[r2SCAN shifted to the HSE06 gap] NaAgCdS2 in P3m1: theoretical absorption onset energy minus bandgap = 0.02 eV, direct-transition absorption onset at α = 10 × 10⁴ cm⁻¹ = 2.90 eV, α_direct at λ = 589 nm = 1.5 per μm, theoretical maximum power conversion efficiency of a 0.5 μm thick solar cell from direct absorption = 25.6 %
[r2SCAN+rVV10 shifted to the HSE06 gap] Ga2Te5 in C2/m: theoretical absorption onset energy minus bandgap = 0.44 eV, direct-transition absorption onset at α = 10 × 10⁴ cm⁻¹ = 2.00 eV
[r2SCAN+rVV10 shifted to the HSE06 gap] CmPoCl in Pnma: theoretical absorption onset energy minus bandgap = 0.47 eV, direct-transition absorption onset at α = 10 × 10⁴ cm⁻¹ = 2.16 eV, α_direct at λ = 589 nm = 6.5 per μm, theoretical maximum power conversion efficiency of a 0.5 μm thick solar cell from direct absorption = 17.7 %
[r2SCAN+rVV10 shifted to the HSE06 gap] Rb2PtI2Cl4 in I4/mmm: theoretical absorption onset energy minus bandgap = 0.51 eV, direct-transition absorption onset at α = 10 × 10⁴ cm⁻¹ = 2.46 eV, α_direct at λ = 589 nm = 1.3 per μm, theoretical maximum power conversion efficiency of a 0.5 μm thick solar cell from direct absorption = 15.6 %
[r2SCAN+rVV10 shifted to the HSE06 gap] Pb2Bi2Se2S3 in P-3m1: theoretical absorption onset energy minus bandgap = 0.57 eV, direct-transition absorption onset at α = 10 × 10⁴ cm⁻¹ = 1.98 eV, α_direct at λ = 589 nm = 13 per μm, theoretical maximum power conversion efficiency of a 0.5 μm thick solar cell from direct absorption = 20.3 %
[r2SCAN+rVV10 shifted to the HSE06 gap] Na4ScPu3Se8 in R-3m: theoretical absorption onset energy minus bandgap = 0.00 eV, direct-transition absorption onset at α = 10 × 10⁴ cm⁻¹ = 2.66 eV, α_direct at λ = 589 nm = 3.3 per μm, theoretical maximum power conversion efficiency of a 0.5 μm thick solar cell from direct absorption = 22.2 %
[r2SCAN+U shifted to the HSE06 gap] RbFeIrO6 in C2: theoretical absorption onset energy minus bandgap = 0.07 eV, direct-transition absorption onset at α = 10 × 10⁴ cm⁻¹ = 1.91 eV, α_direct at λ = 589 nm = 18 per μm, theoretical maximum power conversion efficiency of a 0.5 μm thick solar cell from direct absorption = 27.1 %
[r2SCAN+rVV10 shifted to the HSE06 gap] Cu2InGaTe4 in I-4: theoretical absorption onset energy minus bandgap = 0.03 eV, direct-transition absorption onset at α = 10 × 10⁴ cm⁻¹ = 2.07 eV, α_direct at λ = 589 nm = 11 per μm, theoretical maximum power conversion efficiency of a 0.5 μm thick solar cell from direct absorption = 31.5 %
[r2SCAN+U+rVV10 shifted to the HSE06 gap] FeAuI4 in I-4: theoretical absorption onset energy minus bandgap = 0.10 eV, direct-transition absorption onset at α = 10 × 10⁴ cm⁻¹ = 2.01 eV, α_direct at λ = 589 nm = 29 per μm, theoretical maximum power conversion efficiency of a 0.5 μm thick solar cell from direct absorption = 24.1 %
[r2SCAN shifted to the HSE06 gap + SOC] CsLaTeBr2 in Cmcm: theoretical absorption onset energy minus bandgap = 0.00 eV, direct-transition absorption onset at α = 10 × 10⁴ cm⁻¹ = 3.35 eV, α_direct at λ = 589 nm = 3.2 per μm, theoretical maximum power conversion efficiency of a 0.5 μm thick solar cell from direct absorption = 28.7 %
[r2SCAN+rVV10 shifted to the HSE06 gap] TaOAt2 in C2/m: theoretical absorption onset energy minus bandgap = 0.18 eV, direct-transition absorption onset at α = 10 × 10⁴ cm⁻¹ = 2.62 eV, α_direct at λ = 589 nm = 7.6 per μm, theoretical maximum power conversion efficiency of a 0.5 μm thick solar cell from direct absorption = 26.1 %
[r2SCAN shifted to the HSE06 gap] CuTcO4 in Cmcm: theoretical absorption onset energy minus bandgap = 0.12 eV, direct-transition absorption onset at α = 10 × 10⁴ cm⁻¹ = 1.49 eV, α_direct at λ = 589 nm = 52 per μm, theoretical maximum power conversion efficiency of a 0.5 μm thick solar cell from direct absorption = 28.6 %
[r2SCAN+rVV10 shifted to the HSE06 gap] Sr2NAt in R-3m: theoretical absorption onset energy minus bandgap = 0.16 eV, direct-transition absorption onset at α = 10 × 10⁴ cm⁻¹ = 3.22 eV, α_direct at λ = 589 nm = 0.00 per μm, theoretical maximum power conversion efficiency of a 0.5 μm thick solar cell from direct absorption = 9.8 %
[r2SCAN+U shifted to the HSE06 gap] Ti4VO8 in P1: theoretical absorption onset energy minus bandgap = 0.21 eV, direct-transition absorption onset at α = 10 × 10⁴ cm⁻¹ = 1.63 eV, α_direct at λ = 589 nm = 30 per μm, theoretical maximum power conversion efficiency of a 0.5 μm thick solar cell from direct absorption = 26.9 %
[r2SCAN+rVV10 shifted to the HSE06 gap] CsAgPSe3 in P21/c: theoretical absorption onset energy minus bandgap = 0.37 eV, direct-transition absorption onset at α = 10 × 10⁴ cm⁻¹ = 3.29 eV, α_direct at λ = 589 nm = 0.00 per μm, theoretical maximum power conversion efficiency of a 0.5 μm thick solar cell from direct absorption = 6.4 %
[r2SCAN shifted to the HSE06 gap] Sr2PdNpO6 in C2/m: theoretical absorption onset energy minus bandgap = 0.37 eV, direct-transition absorption onset at α = 10 × 10⁴ cm⁻¹ = 3.53 eV, α_direct at λ = 589 nm = 0.00 per μm, theoretical maximum power conversion efficiency of a 0.5 μm thick solar cell from direct absorption = 5.0 %